First-principles data

Cd2ZnSeSTe in Pmm2, Sb substituting for S (next to 2 Cd and 2 Zn), 1 in 4 / PBE / lattice constant a 4.330 Å / lattice constant b 4.351 Å / lattice constant c 18.62 Å / mean distance from the doped site to its 4 nearest neighbours 2.721 Å / change in volume per atom 2.796 %
SnSeTe in P3m1, (11-20) surface, 6.2 Å film / PBEsol / density of states within about 0.2 eV of the Fermi level 0.327 states/eV per atom